Q: What does HSE06 give for orthorhombic CaCl2 (calcium chloride) (Pbcn, No. 60)?
A: The calculated Eg (direct) is 7.17 eV and the calculated band gap with SOC is 7.16 eV.
Measurements on CaCl2 (Pnnm) find a band gap of 10.5 eV (single crystal, XPS and quantum yield).

Q: What does HSE06 give for tetragonal Cu2O4RaSr (P4/mmm, No. 123)?
A: The calculated Eg (direct) is 2.14 eV.